{"compound": "V₃FeGa₂", "space_group": "Cmmm", "method": "DFT-r2SCAN", "states at the Fermi level [per eV per atom]": 0.43}
{"compound": "C₆H₅AgN₂S", "space_group": "P2₁2₁2₁", "method": "r²SCAN+rVV10", "gap slope with pressure [meV/GPa]": -62.2, "theoretical gap slope with log volume [eV]": 0.74, "theoretical least direct gap slope with log volume [eV]": 0.23, "hydrostatic bulk modulus [GPa]": 11.9}